{"compound": "RbAsSe3", "space_group": "Immm, No. 71", "method": "HLE16", "m_e* [m₀]": 1.05}
{"compound": "NaAuS", "space_group": "Cmcm", "method": "r²SCAN", "remark": "doubtful: two programs disagree under PBEsol", "m_e* [m₀]": 0.46}
{"compound": "Po3TeSe8", "space_group": "C2, No. 5", "method": "r²SCAN", "m_e* [m₀]": 0.15}
{"compound": "Ba3SrS4", "space_group": "Cmmm, No. 65", "method": "mBJ", "remark": "doubtful", "m_e* [m₀]": 0.52}
{"compound": "Al3InSb2As2", "space_group": "R3m, No. 160", "method": "HSE", "m_e* [m₀]": 0.09}
{"compound": "CaP2N4", "space_group": "Cc, No. 9", "method": "r2SCAN+D4", "m_e* [m₀]": 0.92}
{"compound": "Cs2SrZnBr6", "space_group": "Fm-3m", "method": "GGA-PBEsol", "m_e* [m₀]": 0.31}
{"compound": "BiHgBaK", "space_group": "F-43m, No. 216", "method": "GGA-PBEsol", "m_e* [m₀]": 0.17}
{"compound": "SnLiCsCl6", "space_group": "P312, No. 149", "method": "PBEsol+D3(BJ)", "m_e* [m₀]": 1.01}
{"compound": "Pb3Mg3Se5Te", "space_group": "P3m1, No. 156", "method": "HSE", "m_e* [m₀]": 0.62}
{"compound": "Zr2PtS4Se2", "space_group": "P3m1", "method": "rVV10", "remark": "doubtful: the gap is so narrow that the bands may be inverted", "m_e* [m₀]": 0.56}
{"compound": "SnHgAg2S4", "space_group": "I-42m, No. 121", "method": "r²SCAN", "m_e* [m₀]": 0.07}
{"compound": "GaInCuKTe4", "space_group": "I-4, No. 82", "method": "HISS+SOC", "remark": "doubtful: it relaxed to a cell whose proportions differ from the given one's by over 8%", "m_e* [m₀]": 0.13}
{"compound": "Y2O2BrI", "space_group": "P4mm, No. 99", "method": "DFT-LDA", "remark": "doubtful", "m_e* [m₀]": 0.50}
{"compound": "TiAgNaF6", "space_group": "P312, No. 149", "method": "DFT-LDA", "remark": "doubtful", "m_e* [m₀]": 5.94}
{"compound": "Ag2Se3Mo3O16", "space_group": "C2, No. 5", "method": "r²SCAN", "remark": "doubtful", "m_e* [m₀]": 8.23}
{"compound": "YTlSnI6", "space_group": "P312", "method": "GGA-PBEsol", "remark": "doubtful", "m_e* [m₀]": 1.57}
{"compound": "Na3WO3F3", "space_group": "R3", "method": "HSE", "m_e* [m₀]": 2.30}
{"compound": "AlSc5N6", "space_group": "P2/m, No. 10", "method": "optPBE-vdW", "remark": "doubtful: the gap is so narrow that the bands may be inverted", "m_e* [m₀]": 0.23}
{"compound": "Zn3CdC4N8", "space_group": "R-3m", "method": "r²SCAN", "m_e* [m₀]": 0.66}
{"compound": "Zn3CdSTe3", "space_group": "R3m, No. 160", "method": "r2SCAN+rVV10", "m_e* [m₀]": 0.13}
{"compound": "Hf3ZrO8", "space_group": "P-43m", "method": "r²SCAN", "m_e* [m₀]": 1.05}
{"compound": "GaIn2Sc2N5", "space_group": "R-3m, No. 166", "method": "TASK", "m_e* [m₀]": 0.53}
{"compound": "Zn2CsRbAs2", "space_group": "P-3m1, No. 164", "method": "optB88-vdW", "remark": "doubtful: the gap is so narrow that the bands may be inverted", "m_e* [m₀]": 0.03}